DFT results

methylated amorphous SiO2 (a model of SiOCH), with 2.8 Si-CH3 and 1.4 OH per nm², methanethiol adsorbed, 1.45 nm² cell
functional: r2SCAN+rVV10
remark: one patch of a glass that a learned potential made; the slab may have a lower form
closest S···H contact, S of the molecule to H of the surface: 2.30 angstrom
q_Bader of the adsorbed molecule: 0.05 e